1. alpha-cristobalite SiO<sub>2</sub> (101) surface carrying 4.9 × 10¹⁴ single silanols/cm², band of the bend of OH bonded to Si (the highest in wavenumber of 3 such; one mode per cell) at the reacting site after the step O-H* + RuCpEt(CO)2 → O-Ru(C5H5)(CO)2* + C2H6, 1.6 nm² cell: r2SCAN+rVV10 (remark: the product may have lower forms) share of the assigned vibration in the band 76 %